Formula	Theory	Ga-C bond distance to the departing ligand in the reactant complex [Å]	Total Wiberg-Mayer bond index to the leaving ligand	Inverse compliance constant of the breaking bond [N/m]	Bader charge of the leaving ligand in the reactant [e]	Electronic dissociation energy to frozen fragments [kJ mol⁻¹]
the gas-phase reaction GaMe2Et → GaMeEt + Me	PBE0-D3(BJ)	1.966	0.87	224	-0.44	358